Simulation summary

Crystal, Symmetry, System, Theory, Remark, Result
C15b Laves phase CaMgNi₄, -, -, LAK, -, "near-Fermi-level density of states (DOS, window half-width ≈ 0.4 eV) 0.876 states/eV per atom"
monoclinic Au₅CuSn₆, "C2/m, monoclinic", -, PBEsol, -, "near-Fermi-level density of states (DOS, window half-width ≈ 0.4 eV) 0.385 states/eV per atom"
trigonal HfZrNbS₆, "P3m1, trigonal", -, r2SCAN+D3(BJ), -, "near-Fermi-level density of states (DOS, window half-width ≈ 0.4 eV) 0.263 states/eV per atom"
orthorhombic CuVSSe, "Pmm2, orthorhombic", "Cd substitutional on vanadium (Cd_V), 12.5% Cd", PBEsol, -, "near-Fermi-level density of states (DOS, window half-width ≈ 0.4 eV) 0.432 states/eV per atom; spin polarization near the Fermi level 93.98 %; total spin moment ms of the cell 13 μB; largest on-site spin moment 1.806 μB"
rhombohedral HfTiC₂, "R-3m, rhombohedral", "Nb substitutional on Hf (Nb_Hf), 14.3% Nb", r2SCAN, -, "near-Fermi-level density of states (DOS, window half-width ≈ 0.4 eV) 0.148 states/eV per atom"
monoclinic VW₂Ge₆, "C2/m, monoclinic", -, PBEsol, -, "near-Fermi-level density of states (DOS, window half-width ≈ 0.4 eV) 0.343 states/eV per atom"
monoclinic Sn₅Si₉, "Cm, monoclinic", "Ga substitutional on Si (Ga_Si) (site 4 of 9), 1 in 27", r2SCAN, -, "near-Fermi-level density of states (DOS, window half-width ≈ 0.4 eV) 0.076 states/eV per atom"
rhombohedral Al₂NP, "R-3m, rhombohedral", "Ge substitutional on P (Ge_P), 1 in 7", PBE, -, "near-Fermi-level density of states (DOS, window half-width ≈ 0.4 eV) 0.207 states/eV per atom"
1T-TiSe2, P-3m1, "neutral Li interstitial, under -3.6% of biaxial strain in the (0001) plane, 27-atom cell", GFN1-xTB (tight binding), doubtful: it relaxed to a cell whose proportions differ from the given one's by over 8%, "near-Fermi-level density of states (DOS, window half-width ≈ 0.4 eV) 0.790 states/eV per atom"
rhombohedral BiRuO₃, "R3c, rhombohedral", -, r2SCAN, -, "near-Fermi-level density of states (DOS, window half-width ≈ 0.4 eV) 0.588 states/eV per atom"
Zr4Co7Si6, Im-3m, "Pt substituting for Co (6-fold site), 1 in 14", PBE, doubtful, "near-Fermi-level density of states (DOS, window half-width ≈ 0.4 eV) 0.436 states/eV per atom"
δ-Al₃Ni₂, "P-3m1, trigonal", "neutral vacancy on the Ni sublattice (V_Ni), 30-atom cell", SCAN, -, "near-Fermi-level density of states (DOS, window half-width ≈ 0.4 eV) 0.307 states/eV per atom"
L12 PtAu₃, -, "Zn substitutional on Pt (Zn_Pt), 1 in 8", SCAN, -, "near-Fermi-level density of states (DOS, window half-width ≈ 0.4 eV) 0.351 states/eV per atom"
Fe8Co5Ni3, P2/m, -, r2SCAN, -, "near-Fermi-level density of states (DOS, window half-width ≈ 0.4 eV) 0.655 states/eV per atom; spin polarization near the Fermi level -61.74 %; largest on-site spin moment 2.988 μB"
rhombohedral V₆Bi₃Sb, "R3m, rhombohedral", -, LDA, -, "near-Fermi-level density of states (DOS, window half-width ≈ 0.4 eV) 0.953 states/eV per atom; ΔE_mix vs. R-3m V₃Sb₂ and R-3m V₃Bi₂ 13.82 meV atom⁻¹"
B2 MgAg, -, "In substitutional on Mg (In_Mg), 1 in 16", PBE, -, "near-Fermi-level density of states (DOS, window half-width ≈ 0.4 eV) 0.287 states/eV per atom"